CsLuInAsTe2 (space group Cmcm) by r2SCAN+rVV10 -> formation energy -1.13 eV atom⁻¹
Li4SeBr2 (space group Amm2) by r2SCAN+D4 -> formation energy -1.54 eV atom⁻¹
Ca2SbO3(OH)3 (space group P31m) by r²SCAN -> formation energy -1.97 eV atom⁻¹
LuTa2B6 (space group P6/mmm) by r²SCAN -> formation energy -0.81 eV atom⁻¹